We ran DFT-PBEsol on BMn2Rh6 in Fm-3m and found that its lowest zone-centre optic mode frequency (negative when imaginary) is 99.08 cm⁻¹.

When the neutral iridium self-interstitial (Ir_i) in Ge3Ir6SiY in P-6m2 (33-site supercell, all Δμ = 0 relative to the elemental phases) is calculated with PET-OMAD-S (machine-learned potential), the ΔEf is 3.90 eV.

We ran DFT-r2SCAN on the (010) surface of LaPd2RhSn3Y2 in Amm2 (film thickness 6.5 Å) and found that its D(E) averaged from about 0.2 eV below to about 0.2 eV above EF is 0.525 states/eV per atom.

We ran r²SCAN+SOC on the (11-20) surface of Ba2PtSi in R3m (8.6 Å film) and found that its D(E) averaged from about 0.2 eV below to about 0.2 eV above EF is 1.035 states/eV per atom.